Computed values

compound  symmetry  case  method  volume [Å³/atom]
Cu2HgZrSe2Te2  Fmm2  +1% equibiaxial strain in (100)  Hartree-Fock  33.2